Crystal	Case	Functional	Remark	Result
Ge(100)-(2×1):H,SH (one of each per dimer, SH at the same end of every dimer in a row)	band of the S-H stretch of SH bonded to Ge (one mode per cell) at the reacting site before the step S-H* + SiMe3(NMe2) → S-SiMe3* + HNMe2, cell area 1.3 nm²	r²SCAN+rVV10	-	harmonic wavenumber 2648 cm-1; anharmonic wavenumber (Morse estimate) 2540 cm-1; harmonic wavenumber with D in place of H 1901 cm-1
amorphous Ga-Zn oxide (Ga:Zn = 5:1)	O atom (bonded to 2 Ga and 1 Zn at 1.83 to 1.98 Å), defect-free, quenched sample 3	LAK on r²SCAN geometries	such values missed their lab check; a learned potential made the glass	quadrupole coupling C_Q of ¹⁷O 4.39 MHz
diffusion of the Ti self-interstitial along the Σ5 (210)[001] symmetric tilt grain boundary in rock-salt TiN	-	RPBE	not checked against measurements	migration barrier (along [001]) 0.35 eV; migration barrier (along [1-20]) 2.82 eV; migration barrier in the easiest direction minus the bulk's 0.19 eV; migration barrier in the easiest direction minus the bulk's, plus the segregation energy -7.29 eV
surface reaction CCHCHCCHC_ads → CCHCHC_ads + CHC_ads at the Al/Ru-terminated (110) surface of RuAl	-	harmonic transition-state theory on optB88-vdW//rev-vdW-DF2	the same calculation in rev-vdW-DF2 missed its lab check on barriers	log10 of the forward rate constant in s⁻¹ (200 °C) 2.2; log10 of the forward rate constant in s⁻¹ (300 °C) 4.2; log10 of the forward rate constant in s⁻¹ (400 °C) 5.6; log10 of the backward rate constant in s⁻¹ (300 °C, per site at unit coverages) 2.6